[HISS] P4Se4Br3Cl (space group Cm, #8): calculated band gap E_g = 1.56 eV
[DFT-HSE06] nickel selenide (space group Fm-3m, #225) (remark: doubtful: a missing or small moment may come from starting with too little spin, or none): ΔE_f = -0.17 eV per atom; vs expt.: NiSe (phase not stated): formation enthalpy -14.1 kcal/mol (298 K)
[DFT-PBEsol] Cd3Hg3Se5Te (space group P3m1), -1.5% biaxial strain in the (10-10) plane, other dimensions held: strain-induced change in total energy = 4.637 meV atom⁻¹, average in-plane stress (tensile positive) = -1.750 GPa
[HSE12] CoMn7 (space group Fm-3m, #225) (remark: doubtful): V/N = 17.6 Å³/atom